Simulation summary

Within r2SCAN, Sr2PdCu4Ge3 in P-4m2 is found to have an Im ε_inter at ħω = 3 eV of 7.9 and an Im ε_inter at ħω = 5 eV of 6.3.

TiNbMoAl in P4mm was studied in r2SCAN, where its Im ε_inter at ħω = 0.5 eV equals 46, its Im ε_inter at ħω = 0.75 eV equals 46, its Im ε_inter at ħω = 1 eV equals 50, its Im ε_inter at ħω = 1.25 eV equals 43, its Im ε_inter at ħω = 1.5 eV equals 36 and its Im ε_inter at ħω = 2 eV equals 34.

Ge1 Rh2 Ta1 in I4/mmm, No. 139 was studied in r2SCAN, where its Im ε_inter at ħω = 3 eV equals 23 and its Im ε_inter at ħω = 5 eV equals 15.

Ni1 Ti4 Zn1 in P4/mmm, No. 123 was studied in r2SCAN, where its Im ε_inter at ħω = 3 eV equals 13 and its Im ε_inter at ħω = 5 eV equals 6.2.

CsCd2F6 in P-31m was studied in r2SCAN, where its Im ε_inter at ħω = 0.5 eV equals 3.7, its Im ε_inter at ħω = 0.75 eV equals 0.08, its Im ε_inter at ħω = 1 eV equals 1.3, its Im ε_inter at ħω = 1.25 eV equals 4.5, its Im ε_inter at ħω = 1.5 eV equals 2.5 and its Im ε_inter at ħω = 2 eV equals 1.8.

Mg2RhGa6 in P-3m1 was studied in r2SCAN, where its Im ε_inter at ħω = 0.5 eV equals 64, its Im ε_inter at ħω = 0.75 eV equals 60, its Im ε_inter at ħω = 1 eV equals 55, its Im ε_inter at ħω = 1.25 eV equals 46, its Im ε_inter at ħω = 1.5 eV equals 45 and its Im ε_inter at ħω = 2 eV equals 27.

Within r2SCAN+rVV10, Sb3Te2S in P-3m1 is found to have an Im ε_inter at ħω = 3 eV of 25 and an Im ε_inter at ħω = 5 eV of 3.7.

Within r2SCAN, In4 La4 Y3 in Immm, No. 71 is found to have an Im ε_inter at ħω = 3 eV of 9.1 and an Im ε_inter at ħω = 5 eV of 5.9.

Au4 Pt1 Y5 in P4/mmm, No. 123 was studied in r2SCAN, where its Im ε_inter at ħω = 3 eV equals 6.3 and its Im ε_inter at ħω = 5 eV equals 8.2.

Within r2SCAN, Ru1 Y3 Zn2 in P4/mmm, No. 123 is found to have an Im ε_inter at ħω = 0.5 eV of 23, an Im ε_inter at ħω = 0.75 eV of 17, an Im ε_inter at ħω = 1 eV of 21, an Im ε_inter at ħω = 1.25 eV of 16, an Im ε_inter at ħω = 1.5 eV of 14 and an Im ε_inter at ħω = 2 eV of 20.

Within r2SCAN, Pd4 Pt1 Ti1 in Cmmm, No. 65 is found to have an Im ε_inter at ħω = 3 eV of 20 and an Im ε_inter at ħω = 5 eV of 5.3.

Within r2SCAN, Mg2AlGe in P21/m is found to have an Im ε_inter at ħω = 3 eV of 20 and an Im ε_inter at ħω = 5 eV of 4.2.